{"formula": "VHfO4", "sg": "C2/m", "xc": "Boltzmann equation in r2SCAN+U", "remark": "without scattering by spins", "ratio of the best direction's lattice thermal conductivity to the worst's at 300 K by the Boltzmann equation in r2SCAN+U": 1.77, "lattice thermal conductivity in its worst direction at 300 K by the Boltzmann equation in r2SCAN+U [W/(m K)]": 5.55, "mean lattice thermal conductivity in r2SCAN+U at 300 K [W/(m K)]": 7.47}
{"formula": "Zr3N(21-31) surface", "sg": "P6322", "xc": "r2SCAN", "surface energy [J/m²]": 2.07}